First-principles data

| Formula | Symmetry | System | Functional | Remark | Result |
|---|---|---|---|---|---|
| amorphous In-Ga-Zn-O (In:Ga:Zn = 2:2:1) | - | In atom (with a share of the trapped electrons; neighbours O at 2.06, 2.14, 2.20 and 2.28 Å; nearest metal In at 2.74 Å; 3.97 Å from the defect) at interstitial H (charge -1; as a hydroxyl; nearest metals In at 2.6 Å, Ga at 2.7 Å, In at 2.8 Å, In at 2.9 Å and In at 2.9 Å) | LAK on r²SCAN geometries | such values missed their lab check, which had only other elements; a learned potential made the glass; the structure isn't a minimum in HSE06; metals trap two of the electrons, and in HSE06 such forms are almost never as stable as charge +1; includes a lasting rearrangement of the glass; the sign means little, as η is near 1 | quadrupole coupling C_Q of ¹¹⁵In 112 MHz; field-gradient asymmetry η 0.88 |
| a-InGaZnO4 | - | O atom (of a hydroxyl; neighbours In at 2.13 Å (which has 5 O), In at 2.19 Å (6 O); H at 0.979 Å; 0.98 Å from the defect) at interstitial H (charge +1; as a hydroxyl; nearest metals Zn at 2.3 Å, In at 2.5 Å, In at 2.6 Å, Ga at 2.8 Å and Zn at 3.0 Å), spectral broadening 1 eV, measured ZnO peak used as the energy calibration standard | LAK with a full core hole on r²SCAN geometries | not checked against measurements; a learned potential made the glass | peak cross-section of the O K-edge absorption (1st of 2 peaks) 1.41 Mb; peak cross-section of the O K-edge absorption (2nd of 2 peaks) 0.80 Mb |
| Si(100) (2×1) reconstructed surface with every dimer atom capped by one H | - | reaction Si-H* + Ru(dmpd)2 → Si-Ru(dmpd)* + Hdmpd (with further changes of bonds; Ru(dmpd)2 = bis(2,4-dimethylpentadienyl)ruthenium), 1.18 nm² supercell, gas pressure 10 Pa | transition-state theory on r²SCAN+rVV10 | this method missed its lab check on sticking probabilities; a lower path may exist; crowded by its periodic images; other bonds change too; the saddle may be that of another motion; with estimated vibrations | log10 of the net rate per site in s⁻¹, ignoring competing reactions (150 °C) -14.0; log10 of the net rate per site in s⁻¹, ignoring competing reactions (250 °C) -12.1; log10 of the net rate per site in s⁻¹, ignoring competing reactions (350 °C) -10.7; log10 of the net rate per site in s⁻¹, ignoring competing reactions (450 °C) -9.7 |
| isolated neutral He–S atom pair | - | lowest-energy electronic state found | scalar-relativistic r²SCAN | - | highest occupied orbital energy (1.2 Å apart) -6.89 eV; highest occupied orbital energy (1.3 Å apart) -6.80 eV; highest occupied orbital energy (1.4 Å apart) -6.75 eV; highest occupied orbital energy (1.5 Å apart) -6.72 eV; highest occupied orbital energy (1.6 Å apart) -6.72 eV; highest occupied orbital energy (1.8 Å apart) -6.23 eV |
| decomposition of adsorbed Al(CH3)Cl2 to adsorbed AlCl2 and adsorbed CH3 on Al-terminated θ-CuAl2(001) | - | - | RPBE//rev-vdW-DF2 | - | activation barrier from the adsorbed reactant 0.85 eV; energy of the transition state relative to the gas-phase reactant -0.09 eV |
| substitutional N at the O site in a-InGaZnO with In:Ga:Zn = 3:2:1 | - | first shell of the O site before the defect is introduced: Zn at 2.01 Å, In at 2.04 and 2.10 Å | DFT-r2SCAN | a learned potential made the glass; not checked against measurements, and a related check on crystals missed; a single hole may be bound too weakly; one site in one model | transition level below conduction band (+1/0) 0.52 eV; transition level below conduction band (0/-1) 0.61 eV; transition level above valence band (+1/0) 0.58 eV; transition level above valence band (0/-1) 0.49 eV |
| the reaction Mo(CH2CHCH2)Cp(CO)2* → MoCp(CO)2* + CH2CHCH2* on Mo(110) precovered with 1.7 CH2CHCH2 per nm² | - | 1.75 nm² cell | harmonic transition-state theory on rev-vdW-DF2 | this method missed its lab check on clean surfaces' barriers; an adsorbed state may be short-lived; may be too fast, as any rise to the separated fragments isn't counted | log10 of the forward rate constant in s⁻¹ (200 °C) 11.3; log10 of the forward rate constant in s⁻¹ (300 °C) 11.7; log10 of the forward rate constant in s⁻¹ (400 °C) 12.1 |
| polar orthorhombic (Pca21) ZrO2 with Gd on 12.5% of the cation sites, Ge on 6.25% of the cation sites and compensating vacancies on 3.12% of the O sites | - | stress-free, one quasi-random Zr26Gd4Ge2O62 cell | DFT-PBEsol | not checked against measurements; the polar phase is strongly distorted | Hill bulk modulus 179 GPa; Hill shear modulus 76 GPa |
| amorphous Si3N4 with 4.3×10¹⁴ cm⁻² NH2 and 4.3×10¹⁴ cm⁻² NH | - | ethanol adsorbed, 1.16 nm² of surface per supercell | transition-state theory on r²SCAN+rVV10 | not checked against measurements; one patch of a glass that a learned potential made; the slab has a lower form | Arrhenius activation energy of molecular desorption (250 °C) 0.77 eV; log10 of the prefactor of molecular desorption in s⁻¹ (250 °C) 16.6; log10 of the rate constant of molecular desorption in s⁻¹ (150 °C) 7.3; log10 of the rate constant of molecular desorption in s⁻¹ (250 °C) 9.1; log10 of the rate constant of molecular desorption in s⁻¹ (350 °C) 10.3; log10 of the rate constant of molecular desorption in s⁻¹ (450 °C) 11.1 |
| gas-phase dissociation RuCpEt(CO) → RuCpEt + CO | - | - | PBE0-D3(BJ)//ωB97X-D3(BJ) | not checked against measurements | bond dissociation energy at 0 K 2.39 eV |
| hcp Ru | P63/mmc | Mo on Ru's site | DFT-r2SCAN | the same calculation in PBEsol missed its lab check | relaxation volume 1.9 Å³; slope of the formation energy with tensile biaxial strain in the (001) plane -52 meV/%; slope of the formation energy with tensile strain under uniaxial stress along [100] -19 meV/% |
| Cu | Fm-3m | C-S pair (interstitial C and S on Cu's site), 108-site supercell | DFT-r2SCAN | not checked against measurements | binding energy (of the most stable configuration found, positive if they attract) 0.095 eV |
| gas-phase dissociative ionization e⁻ + AlMe2Br → AlMeBr⁺ + CH3 + 2 e⁻ | - | - | PBE0-D3(BJ)//ωB97X-D3(BJ) | not checked against measurements | thermochemical threshold energy at 0 K 10.29 eV |
| product complex (PC) for the abstraction InF3(g) + SiCl3(g) → InF2(g) + SiCl3F(g) | - | spin multiplicity 2 | r²SCAN-D4//ωB97X-D3(BJ) | not checked against measurements | enthalpy at 298 K relative to the separated reactants -239.6 kJ/mol |
| substrate-free HfO2 film with a thickness of 6 cation layers, cut parallel to the (100) plane of the polar Pca21 crystal | - | polar axis ∥ c, double-sided H2O adsorption at 3 per 25 Å² per face | r²SCAN+rVV10 | not checked against measurements; some molecules are loosely bound and turn easily; sensitive to the arrangement of H; the k-mesh can miss a band edge | ionisation energy (face with the higher vacuum level) 6.57 eV; ionisation energy (face with the lower vacuum level) 6.54 eV; electron affinity (face with the higher vacuum level) 1.47 eV; electron affinity (face with the lower vacuum level) 1.43 eV; calculated band gap (counting any surface states) 5.11 eV |
| clean (110) facet of W | - | reaction HfCl4 → HfCl3* + Cl* at a full inhibitor layer of tris(dimethylamino)(methyl)silane (bound by SiMe(NMe2)3 → SiC5H15N2* + C2H6N*; 1.3 per nm²), 1.48 nm² supercell, gas pressure 10 Pa | transition-state theory on optB88-vdW//r²SCAN+rVV10 | not checked against measurements; a higher saddle may lie on the way; a product has no bond to the surface, and might desorb; from a constrained structure, not a true saddle; other bonds change too; the inhibitors move aside, over an unknown barrier; the top may be a constrained point on the way into the layer; with estimated vibrations | log10 of the net rate per site in s⁻¹, ignoring competing reactions (150 °C) -5.6; log10 of the net rate per site in s⁻¹, ignoring competing reactions (250 °C) -4.8; log10 of the net rate per site in s⁻¹, ignoring competing reactions (350 °C) -4.2 |
| the gas-phase reaction TiCp2Cl2 + SiH4 → TiCp2HCl + SiH3Cl | - | - | r²SCAN-D4//PBE0-D3(BJ) | not checked against measurements | activation enthalpy at 298 K (one step, from separated reactants) 115.9 kJ/mol |
| α-cristobalite SiO2(101) with 4.9 single silanols per nm² | - | Al atom (bonded to 3 C, and to O of the surface) of intact adsorbed Al2Me6, coverage 0.61 per nm² | r²SCAN ΔSCF on r²SCAN+rVV10 geometries | not checked against measurements; partly dissociated, with a bond stretched by over 18% | core-level Al 2p3/2 binding-energy shift (relative to Al bonded to 4 C in gaseous Al2Me6) -0.53 eV; initial-state part of the Al 2p3/2 shift (relative to Al bonded to 4 C in gaseous Al2Me6) 0.00 eV; final-state (screening) part of the Al 2p3/2 shift (relative to Al bonded to 4 C in gaseous Al2Me6) -0.53 eV |
| amorphous In-Ga-Zn-O (In:Ga:Zn = 2:1:2) | - | O atom (bonded to 1 In, 1 Ga and 1 Zn at 1.88 to 2.09 Å), quenched sample no. 1, free of defects | LAK on r²SCAN geometries | such values missed their lab check; a learned potential made the glass | quadrupole coupling C_Q of ¹⁷O 4.09 MHz |
| CH3CCH(ads) → CH3CC(ads) + H(ads) on Al-terminated Al3Ti(110) | - | - | optB88-vdW//rev-vdW-DF2 | not checked against measurements | reaction energy (each species adsorbed separately) 0.53 eV |
| hydroxylated (111)-oriented slab of bixbyite In2O3 with 3.4 bridged OH groups per nm² | - | Hf atom (in C9H24HfN3; bonded to 3 N, and to 2 O of the surface) of the adsorbed product of the step O-H* + Hf(NEtMe)4 → O-Hf(NEtMe)3* + HNEtMe, at a coverage of 0.56/nm² | HSE06 ΔSCF on r²SCAN+rVV10 geometries | its lab check passed, but had no case like this; its calibration, in a metal, may not carry over; the product may have lower forms; less sure for a transition metal in a compound | core-level Hf 4f7/2 binding energy (from the vacuum level of the adsorbate-free surface, calibrated to one measured line) 19.31 eV |
| aqueous cleavage of the Si-O bond of SiF2-O in the ring SiF2O(SiH2O)2 (a cluster model of strained SiO2) by water | - | 3 additional explicit water molecules, pure water, associative mechanism | LC-ωPBE-D3(BJ)/SMD//B3LYP-D4 | this method missed its lab check | Gibbs energy of the reactant complex relative to the separated reactants (25 °C) 18.0 kJ/mol; Gibbs energy of the first transition state relative to the separated reactants (Si-O forms, 25 °C) 37.0 kJ/mol; Gibbs energy of the first intermediate relative to the separated reactants (adduct, 25 °C) 28.3 kJ/mol; Gibbs energy of the second transition state relative to the separated reactants (H transfer, 25 °C) 27.2 kJ/mol; Gibbs energy of the second intermediate relative to the separated reactants (adduct, 25 °C) 26.6 kJ/mol; Gibbs energy of the third transition state relative to the separated reactants (Si-O breaks and H transfer, 25 °C) 32.4 kJ/mol |
| NH2/H-terminated AlN(10-10) (one NH2 on each surface Al, one H on each surface N) | - | band of the antisymmetric N-H stretch of weakly hydrogen-bonded NH2 bonded to Al (4 modes per cell) at the reacting site after the step N-H* + MoO2Cl2 → N-MoO2Cl* + HCl, computational cell 0.9 nm² in area | rev-vdW-DF2 | not checked against measurements; the product may have lower forms | infrared intensity (per cell, field normal to the surface) 6.7 km/mol |
| the reaction Ti(N(CH3)2)2(NH3)* → Ti(N(CH3)2)2* + NH3* on N/Ti-terminated TiN(100) | - | - | harmonic transition-state theory on r²SCAN+rVV10//rev-vdW-DF2 | the same calculation in rev-vdW-DF2 missed its lab check on barriers | log10 of the forward rate constant in s⁻¹ (200 °C) 7.3; log10 of the forward rate constant in s⁻¹ (300 °C) 8.3; log10 of the forward rate constant in s⁻¹ (400 °C) 8.9; log10 of the backward rate constant in s⁻¹ (300 °C, per site at unit coverages) 7.6 |
| hexagonal wurtzite AlN with a cation-site Si fraction of 4.17% and an anion-site C fraction of 4.17% | - | zero stress, one Al46Si2C2N46 special quasirandom structure (SQS), single-domain | DFT-r2SCAN | not checked against measurements | elastic constant C11 408 GPa; elastic constant C12 137 GPa; elastic constant C13 104 GPa; elastic constant C33 384 GPa; elastic constant C44 124 GPa |
| gas-phase dissociative electron attachment e⁻ + InMe(dmp) → In(dmp) + CH3⁻ | - | dmp: 3-dimethylaminopropyl | PBE0-D3(BJ)//ωB97X-D3(BJ) | not checked against measurements | thermochemical threshold energy at 0 K 1.33 eV |
| dication [Cu(C2H4N4)(H2O)5]²⁺ in water | - | octahedral, doublet, ligand bound by 1 ring N, protonated at ring N; ligand, in any protonation state: 3-amino-1,2,4-triazole | ωB97M-V/SMD//B3LYP-D4 with no outer waters | - | intrinsic atomic orbital charge on Cu 1.44 e; intrinsic atomic orbital charge on the 3-amino-1,2,4-triazole ligand 0.15 e; mean intrinsic atomic orbital charge per water ligand 0.08 e; intrinsic atomic orbital charge on the most positive H 0.440 e; spin population on Cu 0.78 |
| aqueous cleavage of the Si-Ge bond of Si(OSiH3)(GeH3)2-GeH3 (a cluster model of SiGe under its native oxide) by HF | - | 1 M etchant, 3 more waters treated explicitly, associative channel | LC-ωPBE-D3(BJ)/SMD//B3LYP-D4 | this method missed its lab check; ωB97M-V's barriers for Ge and SiGe are far above those from measured etch rates | Gibbs energy barrier at 25 °C (largest rise from the reactants or any minimum reached first) 95.7 kJ/mol; log10 of the Eyring rate per bond in s⁻¹ (25 °C, 1 mol/L of etchant) -4.0 |
| gas-phase dissociation Fe(acac) → Fe + acac | - | acac: acetylacetonato | ωB97M-V//ωB97X-D3(BJ) | not checked against measurements; a ground state's spin is unsure | bond dissociation energy at 0 K 3.22 eV |
| gas-phase reaction MoOF → MoF + O | - | - | RPBE//PBE0-D3(BJ) | not checked against measurements | reaction enthalpy at 298 K 654.8 kJ/mol |
| hydroxylated monoclinic ZrO2(-111) with 4.5 bridging OH nm⁻² | - | reaction [C4H8O]H* + MoO2Cl2 → [C4H8O]MoOCl2(OH)* at a full inhibitor layer of butanal (bound by butanal + H* → C4H9O*; 3.0 per nm²), less one molecule per cell,, 1.33 nm² of surface per supercell | r²SCAN+rVV10 | - | reacting H-O distance at the transition state (shorter of two) 1.13 Å; reacting H-O distance at the transition state (longer of two) 1.33 Å; reacting Mo-O distance at the transition state 2.36 Å |
| a-Al2O3 (7.2 OH/nm²) | - | reaction O-H* + MoCl5 → O-MoCl4* + HCl at a full inhibitor layer of ethanethiol (bound by EtSH + OH* → C2H5S* + H2O; 4.5 per nm²), 1.11 nm² of surface per supercell | optB88-vdW//r²SCAN+rVV10 | not checked against measurements; an unconfirmed saddle; one patch of a glass that a learned potential made; the slab has a lower form | transition-state energy (relative to the separated reactants) 0.93 eV; activation barrier (from the adsorbed state) 2.20 eV; shift of the transition-state energy by the inhibitor (inhibited less uninhibited surface, each at its best site) 2.16 eV |